Calculated properties

crystal & case & method & remark & result \\
\hline
bare Cu(111) slab & reaction [C4H9S]* + SiH(NMe2)3 → NMe2* + [C4H9S]SiH(NMe2)2 (SiH(NMe2)3 = tris(dimethylamino)silane) at a full inhibitor layer of butanethiol (bound by BuSH → C4H9S* + ½ H2; 6.1 per nm²), less one molecule per cell,, 1.48 nm² cell & optB88-vdW//r2SCAN+rVV10 & not checked against measurements; from a constrained structure, not a true saddle & transition-state energy referenced to the reactants at infinite separation 2.82 eV; surface reaction barrier starting from the adsorbed state 3.54 eV \\
bare W(110) & reaction Mo(cht)(CO)3 → C10H7MoO3* + H* (by C-H scission; Mo(cht)(CO)3 = tricarbonyl(cycloheptatriene)molybdenum) at a full inhibitor layer of aniline (bound by aniline → C6H6N* + ½ H2; 2.7 per nm²), 1.48 nm² cell & rev-vdW-DF2//r2SCAN+rVV10 & not checked against measurements; from a constrained structure, not a true saddle & transition-state energy referenced to the reactants at infinite separation 0.76 eV; surface reaction barrier starting from the adsorbed state 1.41 eV; shift of the transition-state energy by the inhibitor, inhibited less uninhibited surface, each at its best site 6.01 eV \\
non-crystalline SiO₂ with 4.1 surface OH groups per square nanometer & reaction O-H* + Ir(MeCp)(chd) → O-Ir(MeCp)(chd·H)* (Ir(MeCp)(chd) = (1,3-cyclohexadiene)(methylcyclopentadienyl)iridium) at a full inhibitor layer of (dimethylamino)trimethylsilane (bound by SiMe3(NMe2) + H* → SiC3H9* + C2H7N; 2.8 per nm²), less one molecule per cell,, 1.45 nm² cell & optB88-vdW//r2SCAN+rVV10 & not checked against measurements; one patch of a glass that a learned potential made; the slab has a lower form & transition-state energy referenced to the reactants at infinite separation 1.30 eV; surface reaction barrier starting from the adsorbed state 2.24 eV; shift of the transition-state energy by the inhibitor, inhibited less uninhibited surface, each at its best site 1.58 eV; reaction energy to the adsorbed products, relative to the separated reactants 0.34 eV \\
bare TiN(100) & reaction MoO2Cl2 → MoO2Cl2* (between the inhibitors) at a full inhibitor layer of isopropanol (bound by iPrOH → C3H7O* + ½ H2; 5.0 per nm²), less one molecule per cell,, 1.78 nm² cell & optB88-vdW//r2SCAN+rVV10 & not checked against measurements; a lower path may exist; the top may be a constrained point on the way into the layer & transition-state energy referenced to the reactants at infinite separation -0.99 eV; surface reaction barrier starting from the adsorbed state 0.60 eV \\
bare Ru(0001) slab & reaction Ir(MeCp)(chd) → C12H14Ir* + H* (by C-H scission; Ir(MeCp)(chd) = (1,3-cyclohexadiene)(methylcyclopentadienyl)iridium), 1.01 nm² cell & r2SCAN+rVV10 & this method missed its lab check on barriers; a higher saddle may lie on the way; crowded by its periodic images & transition-state energy referenced to the reactants at infinite separation -2.59 eV \\
hydroxylated (1̄11) surface of monoclinic HfO₂ with terminal and bridging OH coverages of 2.3 and 2.3 nm⁻², respectively & reaction [C6H6N]* + MoCl5 → Cl* + [C6H6N]MoCl4 at a full inhibitor layer of aniline (bound by aniline + OH* → C6H6N* + H2O; 4.6 per nm²), 1.31 nm² cell & HSE06-D3(BJ)//r2SCAN+rVV10 & not checked against measurements; a higher saddle may lie on the way; an unconfirmed saddle & transition-state energy referenced to the reactants at infinite separation 1.92 eV; surface reaction barrier starting from the adsorbed state 2.58 eV \\
amorphous Si3N4 with 4.3 NH2 and 4.3 NH per nm² & reaction N-H* + Hf(NMe2)4 → N-Hf(NMe2)3* + HNMe2 (Hf(NMe2)4 = tetrakis(dimethylamido)hafnium) at a full inhibitor layer of octylphosphonic acid (bound by OctPO3H2 + NH2* → PC8H18O3* + NH3; 4.3 per nm²), 1.16 nm² cell & optB88-vdW//r2SCAN+rVV10 & not checked against measurements; from a constrained structure, not a true saddle; its edge-sharing tetrahedra may be unusually reactive; one patch of a glass that a learned potential made; other bonds change too; the slab has a lower form & transition-state energy referenced to the reactants at infinite separation 11.98 eV; surface reaction barrier starting from the adsorbed state 12.84 eV; shift of the transition-state energy by the inhibitor, inhibited less uninhibited surface, each at its best site 12.92 eV \\
a-MoO₃ with 4.1 OH/nm² (Mo native oxide model) & reaction O-H* + Ru(EtCp)(dmpd) → O-Ru(dmpd)* + EtCpH (Ru(EtCp)(dmpd) = (2,4-dimethylpentadienyl)(ethylcyclopentadienyl)ruthenium), 1.46 nm² cell & HSE06-D3(BJ)//r2SCAN+rVV10 & r2SCAN+rVV10 missed its lab check on barriers; a spin crossing wasn't calculated; an approximate top, which may be no true saddle; its electronic state is in doubt; one patch of a glass that a learned potential made; the path was followed in a higher electronic state & transition-state energy referenced to the reactants at infinite separation -0.17 eV \\